DFT results

Within Boltzmann transport at a constant relaxation time (r2SCAN's bands fitted to HSE06's, with spin-orbit coupling), lead telluride in P63/mmc (temperature: 600, bands: hse06, doping: 20) is found to have a thermopower at 600 K for hole doping of 10²⁰ cm⁻³ within the constant scattering time approximation of 201 uV/K, an inertial (conductivity) effective mass at 600 K with 10²⁰ holes/cm³ of 0.39 mₑ, a complexity factor (p-type, 10²⁰ carriers/cm³, 600 K) of 4.3, a (S²σ)_max for hole doping (CRTA, τ = 10 fs, T = 600 K) of 74.4 μW/(cm K²), a maximum p-type power factor along the best axis at 600 K (τ = 10 fs) of 184.2 μW/(cm K²) and a ratio of the maximum p-type power factor along the best axis to the worst-axis power factor at the same carrier concentration and 600 K of 7.6. Within Boltzmann transport at a constant relaxation time (r2SCAN's bands fitted to HSE06's, with spin-orbit coupling), Ca2PtH4 in I4/mmm (temperature: 600, bands: hse06, doping: 20) is found to have a thermopower at 600 K for hole doping of 10²⁰ cm⁻³ within the constant scattering time approximation of 131 uV/K, an inertial (conductivity) effective mass at 600 K with 10²⁰ holes/cm³ of 0.36 mₑ, a complexity factor (p-type, 10²⁰ carriers/cm³, 600 K) of 2.1, a (S²σ)_max for hole doping (CRTA, τ = 10 fs, T = 600 K) of 13.6 μW/(cm K²), a maximum p-type power factor along the best axis at 600 K (τ = 10 fs) of 20.4 μW/(cm K²) and a ratio of the maximum p-type power factor along the best axis to the worst-axis power factor at the same carrier concentration and 600 K of 1000. Cs2KAu3Sb2 in R-3m (temperature: 600, bands: hse06, doping: 20) was studied in Boltzmann transport at a constant relaxation time (r2SCAN's bands fitted to HSE06's, with spin-orbit coupling), where its thermopower at 600 K for hole doping of 10²⁰ cm⁻³ within the constant scattering time approximation equals 291 uV/K, its inertial (conductivity) effective mass at 600 K with 10²⁰ holes/cm³ equals 0.96 mₑ, its complexity factor (p-type, 10²⁰ carriers/cm³, 600 K) equals 3.5, its (S²σ)_max for hole doping (CRTA, τ = 10 fs, T = 600 K) equals 33.6 μW/(cm K²), its maximum p-type power factor along the best axis at 600 K (τ = 10 fs) equals 36.0 μW/(cm K²) and its ratio of the maximum p-type power factor along the best axis to the worst-axis power factor at the same carrier concentration and 600 K equals 1.1. Within Boltzmann transport at a constant relaxation time (r2SCAN's bands fitted to HSE06's, with spin-orbit coupling), Na2PtH4 in I4/mmm (temperature: 600, bands: hse06, doping: 20) is found to have a thermopower at 600 K for hole doping of 10²⁰ cm⁻³ within the constant scattering time approximation of 380 uV/K, an inertial (conductivity) effective mass at 600 K with 10²⁰ holes/cm³ of 4.23 mₑ, a complexity factor (p-type, 10²⁰ carriers/cm³, 600 K) of 1.1, a (S²σ)_max for hole doping (CRTA, τ = 10 fs, T = 600 K) of 20.5 μW/(cm K²), a maximum p-type power factor along the best axis at 600 K (τ = 10 fs) of 39.7 μW/(cm K²) and a ratio of the maximum p-type power factor along the best axis to the worst-axis power factor at the same carrier concentration and 600 K of 3.6. KNa2Ag3Sb2 in R-3m (temperature: 600, bands: hse06, doping: 20) was studied in Boltzmann transport at a constant relaxation time (r2SCAN's bands fitted to HSE06's, with spin-orbit coupling), where its thermopower at 600 K for hole doping of 10²⁰ cm⁻³ within the constant scattering time approximation equals 112 uV/K, its inertial (conductivity) effective mass at 600 K with 10²⁰ holes/cm³ equals 0.58 mₑ, its complexity factor (p-type, 10²⁰ carriers/cm³, 600 K) equals 0.7, its (S²σ)_max for hole doping (CRTA, τ = 10 fs, T = 600 K) equals 6.3 μW/(cm K²), its maximum p-type power factor along the best axis at 600 K (τ = 10 fs) equals 37.9 μW/(cm K²) and its ratio of the maximum p-type power factor along the best axis to the worst-axis power factor at the same carrier concentration and 600 K equals 3.8. zirconium trichloride in C2/m (temperature: 600, bands: hse06, doping: 20) was studied in Boltzmann transport at a constant relaxation time (r2SCAN's bands fitted to HSE06's, with spin-orbit coupling), where its thermopower at 600 K for hole doping of 10²⁰ cm⁻³ within the constant scattering time approximation equals 336 uV/K, its inertial (conductivity) effective mass at 600 K with 10²⁰ holes/cm³ equals 3.43 mₑ, its complexity factor (p-type, 10²⁰ carriers/cm³, 600 K) equals 0.9, its (S²σ)_max for hole doping (CRTA, τ = 10 fs, T = 600 K) equals 16.3 μW/(cm K²), its maximum p-type power factor along the best axis at 600 K (τ = 10 fs) equals 25.9 μW/(cm K²) and its ratio of the maximum p-type power factor along the best axis to the worst-axis power factor at the same carrier concentration and 600 K equals 5.8.